BEEF-vdW run on InCu2Sc2 in P4/mbm, No. 127, (101) facet, 12.3 Å film finished: E_vac − EF = 3.5 eV
DFT-r2SCAN run on Zn2Rh3Mo in P4/mmm, No. 123, (110) facet, 4.0 Å film finished: E_vac − EF = 4.7 eV
HSE12 run on Ru2TaGe, film with its surfaces parallel to the (100) planes, about 8 Å thick (on the ordered crystal's own axes), with Os for the outermost Ru finished: E_vac − EF = 4.8 eV
DFT-r2SCAN run on Pt6Y2P in R-3m, No. 166, (0001) facet, 5.7 Å film finished: E_vac − EF = 4.9 eV
rev-vdW-DF2 run on Ta5S8 in C2/m, No. 12, 2D sheet, 2 layers finished: E_vac − EF = 6.0 eV
DFT-r2SCAN run on Al4CoSc2Ge2 in I4/mmm, No. 139, (100) facet, 8.0 Å film finished: E_vac − EF = 4.2 eV
DFT (LDA) run on Co2NbMg in P4/mmm, No. 123, (110) facet, 8.6 Å film finished: E_vac − EF = 4.5 eV
DFT-r2SCAN run on V2MoMn, (110) film, about 8 Å thick, with Co for the outermost Mn finished: E_vac − EF = 4.7 eV
DFT-PBEsol run on Al2Cu4Ni in Cm, No. 8, (010) facet, 7.1 Å film finished: E_vac − EF = 4.6 eV
DFT (LDA) run on rock-salt ZrN in Fm-3m, (001) surface, 11.4 Å film finished: E_vac − EF = 2.6 eV; vs lab value: ZrN (Fm-3m): work function = 3.9 eV
DFT-PBEsol run on MnMoSc2 in P4mm, No. 99, (110) facet, 4.3 Å film finished: E_vac − EF = 3.8 eV
DFT-r2SCAN run on V2W5 in C2/m, (001) surface, 13.7 Å film finished: E_vac − EF = 3.9 eV